Computed values

formula, space group, system, method, result, expt.
Y3ScIn4Al4N12, P3m1, "neutral Y-on-In antisite (site 1 of 2), 24-atom cell, from the pure elements", PET-OMat-S (machine-learned potential), E_form -4.04 eV, -
4H-SnS2, P63mc, "sheet, 3 layers", HSEsol, computed minimum direct band gap 2.330 eV, "bulk SnS2 (CdI2 type (C6), P-3m1): smallest direct gap = 2.88 eV (direct transition, optical absorption)"
ordered Mg0.5Zn0.5O, -, "(001)-cut slab, thickness t ≈ 11 Å", PBEsol, ionization energy 4.55 eV, -
HfPtSe2Te2, Pm, -, PBE+D3(BJ), mean density of states in a window of roughly ±0.2 eV centred on EF 0.246 states/eV per atom, -
ZrCo2Si2, #139, "(100) surface, 5.6 Å slab", PBEsol, average nearest-neighbor distance 2.314 Å; geometric slab thickness excluding atomic radii 3.970 Å; shortest nearest-neighbor distance 2.161 Å, -
Ga3As2Sb, #156, "(11-20) surface, 8.4 Å slab", PBE, surface energy 0.46 J/m2, -
PbCdTe2, R3m, "sheet, 3 layers", PBE0@PBE, computed band gap 1.78 eV, -
ordered Al0.5In0.5N, #156, -, PBE+D3(BJ), a-axis length 3.048 Å; cell parameter along the c axis 15.96 Å, -